DFT results

r²SCAN+U run on SrNd3Ni2O8 (Amm2) finished: lowest optical vibration at Γ = -91 cm⁻¹
r²SCAN+U run on Rh2O3(II)-type Fe2O3 finished: lowest optical vibration at Γ = 130 cm⁻¹
r²SCAN+U run on FeVSbO6 (P4_2nm, tetragonal) finished: lowest optical vibration at Γ = 119 cm⁻¹
r²SCAN+rVV10 run on In2GeTe6 (C2/c, monoclinic) finished: lowest optical vibration at Γ = 15 cm⁻¹, highest vibration at Γ, with the longitudinal shift = 242 cm⁻¹, mean frequency of the polar vibrations = 21 cm⁻¹